| Crystal | Symmetry | System | Functional | Remark | Result |
|---|---|---|---|---|---|
| Cu | Fm-3m | Ir-O pair (Ir on Cu's site and interstitial O), 108-site supercell | r2SCAN meta-GGA | - | Ir–O distance in the lowest-energy configuration found 4.07 Å |
| monoclinic ZrO2 | P2_1/c, #14 | La-for-Zr substitution adjacent to H at an interstitial site (La_Zr–H_i), charge -1, spin 1/2, about C1 symmetry, nucleus: La with 7 O at 2.26 to 2.46 Å, part of the defect, 3.61 Å from the atom with the most spin | DD-PBE0 on HSE06 geometries | hardly checked against measurements for such a metal; this charge is never the stable one; the isotropic part lacks core polarization | ¹³⁹La isotropic hyperfine coupling constant -3.80 MHz; b(¹³⁹La) (A∥ = a_iso + 2b) 0.47 MHz |